Computed values

[PBEsol] Y₂RuNi₃Ga₄ (P4̄m2), Al_Ga center (site 2 of 3), sublattice concentration 1/16: density of states within about 0.4 eV of the Fermi level = 0.615 states/eV per atom
[PET-MAD-S 1.6 (machine-learned potential)] Au₂AgSn₄ (R3̄m): formation energy = -0.05 eV per atom
[HISS] Ni₃CuAl₂ (110) (P4/mmm), 8.2 Å thin film: work function = 4.79 eV
[MACE-MPA-0+D3(BJ) (machine-learned potential)] Sc₂GeSe₄ (I4₁/amd), Al_Ge center, sublattice concentration 1/4: substitution energy = -1.25 eV
[HSE06] Cs₄PdPtNi₂H₁₂ (C2/m) (remark: doubtful: it includes the strain energy of another functional's geometry): formation energy = -0.24 eV per atom
[r²SCAN+D3(BJ)-ATM] Sc₆WSb₂ (P31m), Sb_Sc⁰ center (12-fold site), 27-atom supercell, referenced to the pure elements: formation energy = 0.69 eV
[HSE06] τ4-FeAl₃Si₂ (Pbcn), Ge_Si center, sublattice concentration 1/8: substitution energy = 0.23 eV
[EAM (force field)] Ag₇Al (I4/mmm): shear modulus (Hill average) = 29.99 GPa, Young's modulus (Hill average) = 81.77 GPa, elastic constant C11 = 121.4 GPa, elastic constant C12 = 88.07 GPa, elastic constant C13 = 89.21 GPa, elastic constant C33 = 122.7 GPa